GaN (gallium(III) nitride), P at the N position adjacent to As at the N position (PN–AsN), charge +2, atom: P with 4 Ga at 2.26 to 2.48 Å and 1 As at 2.46 Å, part of the defect by HSE06 ΔSCF on r2SCAN geometries (remark: such values missed their lab check, which had only other elements) -> core-level P 2p binding-energy shift (relative to P on Ga's site at charge +2) -4.14 eV
Ru(10-11) with one top-layer Ru atom replaced by Si by r2SCAN+rVV10 on rescaled rev-vdW-DF2 geometries (remark: the same calculation in rev-vdW-DF2 missed its lab check on pure metals) -> substitution energy (Si taken from solid Si, Ru returned to solid Ru) -1.94 eV, segregation energy (from the like site 4.4 Å deep, negative if this site is favored) -1.51 eV
gas-phase dissociation IrCp(CO)(py)⁻ → IrCp(py)⁻ (rearranged) + CO, py: pyridine by ωB97M-V//ωB97X-D3(BJ) (remark: not checked against measurements) -> dissociation energy at 0 K 1.56 eV
gaseous BBrI2, name: bromodiiodoborane by ωB97X-D3(BJ) -> B-Br distance 1.890 Å, B-I distance (center to ligand) 2.099 Å, Br-B-I angle 120 degrees, I-B-I angle 120 degrees
amorphous InGaZnO4 of low density (4.75 g/cm³), O atom (bonded to 1 In and 2 Ga; 3.03 Å from the defect) at an O vacancy holding two H (charge +2; as one H on metal and a hydroxyl; the missing O was bonded to 2 In and 1 Zn; nearest metals In at 2.0 Å, Zn at 2.5 Å, Zn at 2.8 Å, Zn at 3.7 Å and Ga at 4.0 Å) by LAK on r2SCAN geometries (remark: such values missed their lab check; a learned potential made the glass; includes a lasting rearrangement of the glass) -> quadrupole coupling C_Q of ¹⁷O 4.22 MHz
Si (silicon), Cu at a substitutional site (CuSi), charge 0, spin 1/2, about Cs symmetry, nucleus: Si with 4 Si at 2.36 to 2.37 Å, 4.46 Å from the atom with the most spin, mean of 2 alike by DD-PBE0 on HSE06 geometries (remark: not the lowest state that a search found; not HSE06's ground state; may be spin-contaminated; sensitive to the k-mesh) -> net spin on the atom (in its Voronoi cell) 0.023 electrons
CuAu-ordered AlAs₂Ga [P-4m2], C at the Al position (CAl), an ordered alloy, with the pure elements as reservoirs by r2SCAN with HSE06 band edges (remark: not checked against measurements) -> formation energy with Fermi level in mid gap 5.26 eV, most stable charge with Fermi level in mid gap 1 e
pristine W(110), reaction Hf(MeCp)2Me(OMe) → Hf(MeCp)2(OMe)* + Me* (Hf(MeCp)2Me(OMe) = methoxo(methyl)bis(methylcyclopentadienyl)hafnium) at a full inhibitor layer of bis(dimethylamino)dimethylsilane (bound by SiMe2(NMe2)2 → SiC4H12N* + C2H6N*; 1.3 per nm²), 1.48 nm² cell by rev-vdW-DF2//r2SCAN+rVV10 (remark: not checked against measurements; a product has no bond to the surface, and might desorb; the inhibitors move aside, over an unknown barrier) -> reaction energy (from the separated reactants to the adsorbed products) 0.77 eV
4H-SiC [P63mc], Mg on Si's site, on the quasi-cubic site of Si, net spin 2 μB at charge 0 and 1 μB at charge -1 by DD-r2SCAN (remark: such values missed their lab check) -> relaxation energy (charge 0, from the geometry of charge -1) 0.32 eV, Huang Rhys factor (charge 0, from the geometry of charge -1) 4.5, effective phonon energy (charge 0, along the 0/-1 configuration coordinate) 61 meV, relaxation energy (charge -1, from the geometry of charge 0) 0.35 eV, Huang Rhys factor (charge -1, from the geometry of charge 0) 4.6, effective phonon energy (charge -1, along the 0/-1 configuration coordinate) 67 meV
the aqueous equilibrium [WO(OH)2(H2O)3]²⁺ ⇌ [WO2(OH)(H2O)3]⁺ + H⁺ by ωB97M-V/C-PCM//B3LYP-D4 with no outer waters and a literature proton hydration energy (remark: the same calculation in ωB97M-V/SMD missed its lab check) -> pKa at 25 °C -20.8
amorphous In-Ga-O with In:Ga = 1:1, O atom (neighbours Ga at 1.85 Å (which has 5 O), In at 2.09 Å (5 O), In at 2.18 Å (6 O); 3.73 Å from the defect) at an O vacancy (charge +1; the missing O was bonded to 3 In; nearest metals In at 2.0 Å, In at 2.1 Å, In at 2.5 Å, Ga at 3.4 Å and In at 3.4 Å) by LAK on r2SCAN geometries (remark: not checked against measurements; a learned potential made the glass; this form is never the stable one in HSE06) -> isotropic ¹⁷O hyperfine coupling -35.2 MHz, principal ¹⁷O hyperfine value (smallest in size) -26.8 MHz, principal ¹⁷O hyperfine value (middle in size) -26.8 MHz, principal ¹⁷O hyperfine value (largest in size) -52.1 MHz
V_O near the SiO₂/Si₀.₅Ge₀.₅(001) interface, Si₀.₅Ge₀.₅ strained to Si, 0.7 Å into the amorphous SiO2 from interface 2, at a site bonded to 2 Si by r²SCAN (remark: one site in one model; includes a wider rearrangement of the stack; the carrier is trapped on other atoms nearby; the same calculation in HSE06 missed its lab check) -> effective correlation energy U (charge 0) 4.11 eV